DFT results

elemental silver (1 1 1) surface (Fm3̄m), film thickness 12.0 Å by r2SCAN+D3(BJ) (remark: doubtful: it includes the strain energy of another functional's geometry) => surface energy 1.27 J/m²; vs measured: Ag (Fm-3m): mean surface energy = 1.14 J/m² (crystal-vapor)
rock-salt yttrium mononitride (0 0 1) surface, film thickness 7.3 Å by RPBE (remark: doubtful: it includes the strain energy of another functional's geometry) => surface energy 0.82 J/m²